chlorine-passivated silicon (001) 2×1 surface having SB steps with rebonded edge atoms, reaction H2(g) + Cl* → H* + HCl(g) (exchange with a surface group; the two bonds swap partners) at a surface Si atom that is rebonded to a step, 4.73 nm² surface cell; r2SCAN+rVV10; R(H-Si) in the transition-state geometry, new bond 1.74 Å; R(H-Cl) in the transition-state geometry, new bond 1.85 Å; transition-state interatomic distance of the H–H bond broken in the reaction 0.86 Å; transition-state interatomic distance of the Si–Cl bond broken in the reaction 2.64 Å; lower-bound estimate of the transition structure's imaginary frequency 555 cm^-1